First-principles data

Compound & Symmetry & System & Theory & Remark & Result \\
\hline
monoclinic hafnium oxide & No. 14 & Pd_{Hf}, charge +2, spin 1, about C1 symmetry, nucleus: Hf with 7 O at 2.02 to 2.28 Å, 4.11 Å from the atom with the most spin & HSE06 & - & local spin population from Voronoi analysis -0.011 electrons; s contribution to the site's PAW-sphere spin magnetisation -0.001 electrons; net p-electron spin within the atom's projector augmented-wave sphere -0.001 electrons; d-orbital spin population in the atom's PAW sphere -0.011 electrons \\
beta-gallium oxide & - & Be_{Ga}-Hf_{Ga} pair, charge +1, spin 1/2, on the Ga site with 4 O at a mean 1.84 Å and the Ga site with 6 O at a mean 2.00 Å, about C1 symmetry, nucleus: Hf with 6 O at 2.02 to 2.13 Å, part of the defect, 4.68 Å from the atom with the most spin & r2SCAN on HSE06 geometries & - & local spin population from Voronoi analysis 0.000 electrons \\
diamond-cubic germanium & No. 227 & Ta_{Ge}, at the measured lattice, charge -1, spin 1, about Td symmetry, nucleus: Ge with 3 Ge at 2.44 Å and 1 Ta at 2.52 Å, 2.52 Å from the atom with the most spin, mean of 4 alike & DD-PBE0 on HSE06 geometries & - & local spin population from Voronoi analysis 0.058 electrons \\
ordered Hf₀.₅Zr₀.₅O₂ & No. 7 & Al_{Zr}-Y_{Hf} pair, polar orthorhombic phase, Hf and Zr in alternate (001) planes, charge -1, spin 1/2, about C1 symmetry, nucleus: Y with 7 O at 2.14 to 2.43 Å, part of the defect, 2.43 Å from the atom with the most spin & PBEsol on HSE06 geometries & this charge is never the stable one & local spin population from Voronoi analysis -0.003 electrons \\
A-lanthanum oxide & - & Hf_{La}-Y_{La} pair, charge 0, spin 1/2, about C1 symmetry, nucleus: Hf with 6 O at 2.10 to 2.16 Å, part of the defect, 3.78 Å from the atom with the most spin & DD-PBE0 on HSE06 geometries & - & local spin population from Voronoi analysis 0.003 electrons \\
tetragonal rutile tin dioxide & - & In_{Sn}-In_{Sn} pair, charge -1, spin 1/2, about Cs symmetry, nucleus: Sn with 6 O at 2.01 to 2.12 Å, 2.12 Å from the atom with the most spin & r2SCAN on HSE06 geometries & - & local spin population from Voronoi analysis -0.007 electrons \\
cubic yttrium oxide & - & F_{O}-Zr_{Y} pair, charge -1, spin 1/2, on the Y site with 6 O at a mean 2.28 Å, about C1 symmetry, nucleus: Y with 6 O at 2.24 to 2.38 Å, 3.71 Å from the atom with the most spin & HSE06 & - & local spin population from Voronoi analysis 0.133 electrons; s contribution to the site's PAW-sphere spin magnetisation 0.005 electrons; net p-electron spin within the atom's projector augmented-wave sphere 0.021 electrons; d-orbital spin population in the atom's PAW sphere 0.061 electrons; f-electron spin density integrated over the atomic PAW sphere 0.005 electrons \\
4H-SiC & P63mc & Ga on Si's site next to Mg on Si's site, 4H polytype, charge 0, spin 3/2, on the hexagonal site of Si and the quasi-cubic site of Si, about Cs symmetry, nucleus: Si with 4 C at 1.85 to 1.88 Å, 5.02 Å from the atom with the most spin, mean of 2 alike & r2SCAN on HSE06 geometries & - & local spin population from Voronoi analysis 0.000 electrons \\
zinc-blende gallium phosphide & No. 216 & S_{P}-V_{Ga} pair, charge -1, spin 1/2, about Cs symmetry, nucleus: P with 4 Ga at 2.36 to 2.41 Å, 3.98 Å from the atom with the most spin, mean of 2 alike & r2SCAN on HSE06 geometries & - & local spin population from Voronoi analysis 0.039 electrons \\
monoclinic zirconia & - & Tc_{Zr}, charge +2, spin 1/2, about C1 symmetry, nucleus: Zr with 7 O at 2.04 to 2.27 Å, 3.44 Å from the atom with the most spin & HSE06 & - & local spin population from Voronoi analysis 0.005 electrons; s contribution to the site's PAW-sphere spin magnetisation 0.002 electrons; net p-electron spin within the atom's projector augmented-wave sphere 0.001 electrons; d-orbital spin population in the atom's PAW sphere 0.003 electrons \\
diamond cubic silicon & No. 227 & Zn_{Si}-Crᵢ pair, charge 0, spin 2, about Cs symmetry, nucleus: Si with 3 Si at 2.34 to 2.38 Å, 1 Zn at 2.43 Å and 1 Cr at 2.70 Å, 2.7 Å from the atom with the most spin & HSE06 & - & local spin population from Voronoi analysis 0.053 electrons; s contribution to the site's PAW-sphere spin magnetisation 0.001 electrons; net p-electron spin within the atom's projector augmented-wave sphere 0.010 electrons; d-orbital spin population in the atom's PAW sphere 0.003 electrons \\
cubic carbon (C) & No. 227 & Hf_{C}, charge +1, spin 1/2, about Cs symmetry, nucleus: Hf with 12 C at 1.89 to 2.66 Å, part of the defect, 1.89 Å from the atom with the most spin & HSE06 & - & local spin population from Voronoi analysis 0.133 electrons; s contribution to the site's PAW-sphere spin magnetisation -0.001 electrons; net p-electron spin within the atom's projector augmented-wave sphere 0.018 electrons; d-orbital spin population in the atom's PAW sphere 0.170 electrons \\